Computed values

compound & case & theory & remark & result \\
\hline
single He atom inserted into amorphous Ti$_{35}$Si$_{22}$N$_{43}$ & mean of the supercells, without zero-point correction & PBEsol on rescaled r²SCAN geometries & not checked against measurements; the glass itself settled at a site, which makes this unsure; a most stable site has a host atom moved to another place, and a lower one may have been missed; a lowest site has an imaginary mode, so a lower one may exist; a learned potential made the glass & minimum solution energy per He atom, referenced to gaseous He 0.40 eV \\
wurtzite CdSe (P63mc) with I on 6.25% of the Se sites (1.1×10²¹ cm⁻³) & periodic array of neutral dopants, at the undoped r2SCAN+rVV10 lattice, no spin-orbit coupling & LAK on r²SCAN geometries & not checked against measurements & calculated undoped band-gap energy E$_{g0}$ 1.469 eV \\